Computed values

Crystal	Case	Theory	Remark	Result
(101)-oriented α-cristobalite SiO₂ with a single-silanol surface concentration of 4.9 × 10¹⁴ cm⁻²	Si atom (in a molecule with no bond to the surface; bonded to 3 H and N) of intact adsorbed SiH3(NEt2), coverage 0.61 per nm²	r2SCAN on r2SCAN+rVV10 geometries	-	net Bader charge of the silicon atom in the ground state 2.71 e; atoms-in-molecules (AIM) charge on Si with the core vacancy present and its charge counted 2.05 e; Bader electrons gained by the adsorbate upon core-hole creation (overestimates the charge transfer) 0.06
free-standing (001) slab of antipolar orthorhombic (Pbca) HfO₂ with 6 cation layers	indexed on a 10.0 × 5.2 × 5.0 Å cell, at -3% biaxial strain, bare	PBEsol on r2SCAN+rVV10 geometries	not checked against measurements; it may have no barrier to the lower form; only metastable	specific surface energy (mean of both faces, relative to the equally strained crystal) 1.85 J/m²; relative energy (unstrained monoclinic P21/c bulk taken as zero) 610.5 meV per cation; vacuum-level difference ΔE_vac between the two sides (absolute value) 0.00 eV
rearranged bare β-Si₃N₄(0001) after chlorine adsorption to a coverage of 9.3 nm⁻²	removal of one surface atom as SiCl4(g), 1.50 nm² cell	RPBE//r2SCAN+rVV10	not checked against measurements; a rebuilt layer, which a real surface needn't reach; an upper bound	removal energy of the most easily removed site found, with surface species providing any ligands -0.74 eV
diamond cubic elemental silicon	Bi-vacancy complex, charge +1, spin 1, about Cs symmetry, nucleus: Si with 4 Si at 2.36 to 2.37 Å, 3.83 Å from the atom with the most spin, mean of 2 alike	HSE06 hybrid DFT	the ground state is unsure; the isotropic part lacks core polarization	²⁹Si A-tensor principal component of least magnitude -8.90 MHz; ²⁹Si principal hyperfine coupling constant (intermediate in magnitude) -9.25 MHz; largest-magnitude principal component of A(²⁹Si) -15.5 MHz